Calculated properties

According to GGA-PBEsol, rhombohedral Al5P2AsSb2 (R3m) has a shear modulus (VRH average) of 35.84 GPa, an E_Hill of 91.28 GPa, a single-crystal elastic constant C11 of 120.6 GPa, a single-crystal elastic constant C12 of 41.82 GPa and a single-crystal elastic constant C13 of 36.33 GPa.
According to MACE-MPA-0 (machine-learned potential), tetragonal Y4AgZn (P4/mmm) has a shear modulus (VRH average) of 24.83 GPa, an E_Hill of 63.77 GPa, a single-crystal elastic constant C11 of 80.63 GPa, a single-crystal elastic constant C12 of 30.13 GPa, a single-crystal elastic constant C13 of 38.47 GPa and a single-crystal elastic constant C33 of 68.16 GPa.
According to GGA-PBEsol, orthorhombic KAuSe (Cmcm) has a shear modulus (VRH average) of 7.29 GPa, an E_Hill of 18.86 GPa, an isotropic Poisson ratio (VRH) of 0.293, a longitudinal wave velocity of the polycrystalline aggregate of 2.031 km s⁻¹ and an aggregate shear-wave velocity VS of 1.098 km s⁻¹.
At the PET-OMat-S (machine-learned potential) level, monoclinic Ba3Rh6Zn2Cd (C2/m) shows a shear modulus (VRH average) of 21.36 GPa, an E_Hill of 57.34 GPa, a maximum phonon frequency at Γ (simulation cell) of 221.5 cm^-1, a ΔH_mix relative to BaRh2Zn (R-3m) and BaRh2Cd (R-3m) of 8.794 meV/atom, an isotropic Poisson ratio (VRH) of 0.342 and a longitudinal wave velocity of the polycrystalline aggregate of 3.569 km s⁻¹.
At the PET-MAD-S 1.6 (machine-learned potential) level, hexagonal FrLuSe2 (P6_3/mmc) shows a shear modulus (VRH average) of 19.60 GPa, an E_Hill of 49.27 GPa, a single-crystal elastic constant C11 of 65.72 GPa, a single-crystal elastic constant C12 of 19.27 GPa, a single-crystal elastic constant C13 of 16.37 GPa and a single-crystal elastic constant C33 of 68.85 GPa.
At the r²SCAN level, Hg2Cd2Se3Te (Pm) shows a shear modulus (VRH average) of 13.44 GPa, an E_Hill of 36.81 GPa, an isotropic Poisson ratio (VRH) of 0.369, a longitudinal wave velocity of the polycrystalline aggregate of 3.115 km s⁻¹, an aggregate shear-wave velocity VS of 1.417 km s⁻¹ and a θD from the mean sound velocity of 151.9 K.
According to PET-OMat-S (machine-learned potential), trigonal Fe2Al3 (P-3m1) (remark: not the ground state) has a shear modulus (VRH average) of 45.86 GPa, an E_Hill of 116.7 GPa, a single-crystal elastic constant C11 of 154.6 GPa, a single-crystal elastic constant C12 of 81.10 GPa, a single-crystal elastic constant C13 of 14.13 GPa and a single-crystal elastic constant C33 of 239.1 GPa.
According to PET-OMAD-S (machine-learned potential), rhombohedral In3Al4Sb7 (R3m) has a shear modulus (VRH average) of 24.43 GPa, an E_Hill of 62.17 GPa, a single-crystal elastic constant C11 of 81.90 GPa, a single-crystal elastic constant C12 of 27.93 GPa, a single-crystal elastic constant C13 of 25.14 GPa and a single-crystal elastic constant C33 of 90.00 GPa.
According to rVV10, monoclinic Zn4Se2STe (Pm) has a shear modulus (VRH average) of 15.77 GPa, an E_Hill of 39.36 GPa, a maximum phonon frequency at Γ (simulation cell) of 270.2 cm^-1, a ΔH_mix relative to Zn4Se3Te (Pmm2) and Zn4S3Te (Pmm2) of 2.470 meV/atom and an isotropic Poisson ratio (VRH) of 0.248.
According to MACE-MPA-0 (machine-learned potential), triclinic Zn2SnSiAs3P (P1) has a shear modulus (VRH average) of 29.85 GPa, an E_Hill of 78.21 GPa, a maximum phonon frequency at Γ (simulation cell) of 411.0 cm^-1, a ΔH_mix relative to Zn2SnSiAs4 (I-4) and Zn2SnSiP4 (I-4) of -0.091 meV/atom, an isotropic Poisson ratio (VRH) of 0.310 and a longitudinal wave velocity of the polycrystalline aggregate of 4.793 km s⁻¹.
According to PET-MAD-S 1.6 (machine-learned potential), cubic CaYAgGa (F-43m) has a shear modulus (VRH average) of 30.94 GPa, an E_Hill of 77.57 GPa, a single-crystal elastic constant C11 of 79.71 GPa, a single-crystal elastic constant C12 of 38.87 GPa, a single-crystal elastic constant C44 of 40.88 GPa and an isotropic Poisson ratio (VRH) of 0.254.
At the HSE level, rhombohedral Mo2Ti3Mn (R-3m) shows a shear modulus (VRH average) of 89.06 GPa, an E_Hill of 228.7 GPa, a single-crystal elastic constant C11 of 290.7 GPa, a single-crystal elastic constant C12 of 79.32 GPa, a single-crystal elastic constant C13 of 138.3 GPa and a single-crystal elastic constant C33 of 306.2 GPa.
According to SevenNet-0 (machine-learned potential), trigonal KLaPbF6 (P3) has a shear modulus (VRH average) of 21.71 GPa, an E_Hill of 56.35 GPa, a single-crystal elastic constant C11 of 77.95 GPa, a single-crystal elastic constant C12 of 37.91 GPa, a single-crystal elastic constant C13 of 27.42 GPa and a single-crystal elastic constant C33 of 77.71 GPa.
According to SevenNet-l3i5 (machine-learned potential), tetragonal VSiW (I4mm) has a shear modulus (VRH average) of 58.82 GPa, an E_Hill of 162.6 GPa, a single-crystal elastic constant C11 of 281.0 GPa, a single-crystal elastic constant C12 of 204.1 GPa, a single-crystal elastic constant C13 of 196.9 GPa and a single-crystal elastic constant C33 of 309.0 GPa.
At the SevenNet-l3i5 (machine-learned potential) level, tetragonal Ta4WRu3 (I4/mmm) shows a shear modulus (VRH average) of 34.40 GPa, an E_Hill of 98.39 GPa, a single-crystal elastic constant C11 of 300.1 GPa, a single-crystal elastic constant C12 of 171.8 GPa, a single-crystal elastic constant C13 of 223.9 GPa and a single-crystal elastic constant C33 of 269.5 GPa.
At the PET-MAD-S 1.6 (machine-learned potential) level, monoclinic ordered Ba2Zn0.75Cd0.25 (C2/m) shows a shear modulus (VRH average) of 9.54 GPa, an E_Hill of 23.59 GPa, a maximum phonon frequency at Γ (simulation cell) of 99.69 cm^-1, a ΔH_mix relative to Ba2Zn (I4/mmm) and Ba2Cd (I4/mmm) of 4.126 meV/atom, an isotropic Poisson ratio (VRH) of 0.236 and a longitudinal wave velocity of the polycrystalline aggregate of 2.496 km s⁻¹.
At the r²SCAN level, triclinic GdSc5TeO12 (P1) shows a shear modulus (VRH average) of 79.42 GPa, an E_Hill of 206.0 GPa, a maximum phonon frequency at Γ (simulation cell) of 743.7 cm^-1, a largest single-site spin moment (m_max) of 6.888 μ_B, a ΔH_mix relative to Gd6TeO12 (R-3) and Sc6TeO12 (R-3) of 16.32 meV/atom and an isotropic Poisson ratio (VRH) of 0.297.
According to Stillinger-Weber (force field), Hg3Zn2Te5 (Imm2) has a shear modulus (VRH average) of 16.25 GPa, an E_Hill of 43.62 GPa, an isotropic Poisson ratio (VRH) of 0.342, a longitudinal wave velocity of the polycrystalline aggregate of 3.060 km s⁻¹, an aggregate shear-wave velocity VS of 1.499 km s⁻¹ and a θD from the mean sound velocity of 158.7 K.
According to rigid-ion Morse (force field), tetragonal Zn2SiO4 (I-42m) has a shear modulus (VRH average) of 28.71 GPa, an E_Hill of 79.37 GPa, a single-crystal elastic constant C11 of 130.7 GPa, a single-crystal elastic constant C12 of 96.76 GPa, a single-crystal elastic constant C13 of 107.0 GPa and a single-crystal elastic constant C33 of 130.9 GPa.
At the MACE-MPA-0 (machine-learned potential) level, orthorhombic Fe5CoAl3Si3 (Imm2) shows a shear modulus (VRH average) of 131.1 GPa, an E_Hill of 334.9 GPa, a maximum phonon frequency at Γ (simulation cell) of 384.5 cm^-1, a ΔH_mix relative to Co2AlSi (Fm-3m) and Fe2AlSi (Fm-3m) of -14.97 meV/atom, an isotropic Poisson ratio (VRH) of 0.277 and a longitudinal wave velocity of the polycrystalline aggregate of 8.114 km s⁻¹.
At the GGA-PBEsol level, trigonal Cd4S2SeTe (P3m1) shows a shear modulus (VRH average) of 14.98 GPa, an E_Hill of 40.99 GPa, a single-crystal elastic constant C11 of 72.84 GPa, a single-crystal elastic constant C12 of 44.39 GPa, a single-crystal elastic constant C13 of 37.01 GPa and a single-crystal elastic constant C33 of 83.96 GPa.
At the GGA-PBEsol level, Cs2Ca2Br5Cl (Amm2) shows a shear modulus (VRH average) of 11.00 GPa, an E_Hill of 28.29 GPa, a maximum phonon frequency at Γ (simulation cell) of 250.8 cm^-1, a ΔH_mix relative to CsCaCl3 (P4/mbm) and CsCaBr3 (P4/mbm) of -0.490 meV/atom, an isotropic Poisson ratio (VRH) of 0.286 and a longitudinal wave velocity of the polycrystalline aggregate of 3.133 km s⁻¹.
According to MACE-MPA-0 (machine-learned potential), orthorhombic Ti2VGe2Si4 (C222) has a shear modulus (VRH average) of 112.1 GPa, an E_Hill of 271.6 GPa, an isotropic Poisson ratio (VRH) of 0.212, a longitudinal wave velocity of the polycrystalline aggregate of 7.641 km s⁻¹, an aggregate shear-wave velocity VS of 4.622 km s⁻¹ and a θD from the mean sound velocity of 627.9 K.
According to PET-OMAD-S (machine-learned potential), rhombohedral Cu3VO3Te (R3m) has a shear modulus (VRH average) of 23.21 GPa, an E_Hill of 60.42 GPa, a single-crystal elastic constant C11 of 95.17 GPa, a single-crystal elastic constant C12 of 41.61 GPa, a single-crystal elastic constant C13 of 37.73 GPa and a single-crystal elastic constant C33 of 53.91 GPa.